According to RPBE, W at the Σ3 (110) twist grain boundary in bcc Mo (one solute atom per 0.84 nm²) (remark: the same calculation in r2SCAN missed its lab check) has a ΔE_seg for the most stable segregation site, bulk Mo substitutional reference (negative = attractive) of 0.01 eV.